Calculated properties

GdGaO₃ (gadolinium orthogallate) in No. 167 by HSE06 => theoretical VBM–CBM gap 5.26 eV
Ti2SiGe in C2/m by PET-MAD-S 1.6 (machine-learned potential) => lowest optical phonon frequency at Γ (imaginary shown as negative) 46.12 cm⁻¹
CsTiCl₃ (cesium titanium trichloride) in No. 194, -0.5% equibiaxial strain in (0001) by PET-OMat-S (machine-learned potential) => V/N 28.7 Å^3/atom
Ga₂PN in No. 115 by HSE06 => theoretical VBM–CBM gap 0.31 eV